Calculations on a neutral Ti vacancy (site 1 of 2) in NbWTi2O8 (Cmm2) (24-atom cell) with r²SCAN yield an average nearest-neighbor outward relaxation at the defect site of 0.151 Å and a max. displacement of host atoms of 0.265 Å.
Calculations on neutral Cr on the Co site (Cr_Co) in CrCo₄ (C2/m, No. 12) (periodic cell with 30 atoms) with r²SCAN (remark: doubtful: the cells may be in different spin or electronic states, so their differences needn't come from the stated change) yield an average nearest-neighbor outward relaxation at the defect site of 0.029 Å and a max. displacement of host atoms of 0.054 Å.
Calculations on a neutral vacancy on the Nb sublattice (V_Nb) in HfNbAu (P4/nmm, No. 129) (periodic cell with 24 atoms) with r²SCAN yield an average nearest-neighbor outward relaxation at the defect site of -0.006 Å and a max. displacement of host atoms of 0.063 Å.
Calculations on a neutral Rh vacancy in Rh2Ga5 (P-1) (28-atom cell) with r²SCAN yield an average nearest-neighbor outward relaxation at the defect site of -0.026 Å and a max. displacement of host atoms of 0.261 Å.
Calculations on a neutral H vacancy (site 2 of 2) in K4H3F (I4/mmm) (32-atom cell) with r²SCAN yield an average nearest-neighbor outward relaxation at the defect site of 0.067 Å and a max. displacement of host atoms of 0.074 Å.
Calculations on a neutral vacancy on the Si sublattice (V_Si) (site 1 of 3) in ordered Si₀.₅Sn₀.₅ (C2, No. 5) (periodic cell with 30 atoms) with r²SCAN (remark: doubtful: a label or description may not fit the structure that was computed) yield an average nearest-neighbor outward relaxation at the defect site of -0.449 Å.
With PBEsol, we obtain for a neutral vacancy on the I sublattice (V_I) in EuBrI (Pnma, No. 62) (periodic cell with 24 atoms) an average nearest-neighbor outward relaxation at the defect site of -0.025 Å and a max. displacement of host atoms of 0.110 Å.
With HSE06, we obtain for a neutral vacancy on the Se sublattice (V_Se) (site 5 of 7) in ordered ZnS₀.₁₂₅Se₀.₈₇₅ (R3m, No. 160) (periodic cell with 48 atoms) an average nearest-neighbor outward relaxation at the defect site of -0.290 Å and a max. displacement of host atoms of 0.604 Å.
With r²SCAN, we obtain for a neutral vacancy on the Al sublattice (V_Al) (site 1 of 2) in PdAl₃ (Pnma, No. 62) (periodic cell with 32 atoms) an average nearest-neighbor outward relaxation at the defect site of -0.014 Å and a max. displacement of host atoms of 0.150 Å.
Calculations on a neutral Cu vacancy (6-fold site) in YCu6Ge2 (P4/mmm) (36-atom cell) with r²SCAN yield an average nearest-neighbor outward relaxation at the defect site of -0.136 Å and a max. displacement of host atoms of 0.183 Å.
Calculations on neutral Cu on the Y site (Cu_Y) in YCuAs₂ (C2/m, No. 12) (periodic cell with 32 atoms) with r²SCAN yield an average nearest-neighbor outward relaxation at the defect site of -0.008 Å and a max. displacement of host atoms of 0.164 Å.
With r²SCAN, we obtain for a neutral vacancy on the Ba sublattice (V_Ba) in Ba₂ZnO₂Cl₂ (C2/m, No. 12) (periodic cell with 28 atoms) an average nearest-neighbor outward relaxation at the defect site of 0.253 Å and a max. displacement of host atoms of 0.290 Å.